Q: What does r2SCAN give for Gd₈AgGa₇O₂₄ in P1̄?
A: The formation energy is -2.78 eV/atom.

Task: estimate the r2SCAN result for Rb₂Sr₂TiNb₂O₁₀ in Ccc2.
Answer: formation energy -3.03 eV/atom

Task: estimate the HSE06 result for Ta3O6N in Pa-3.
Answer: formation energy -2.58 eV/atom

Task: estimate the r2SCAN result for Co₃SiN₄ in Pmn2₁.
Answer: formation energy -0.18 eV/atom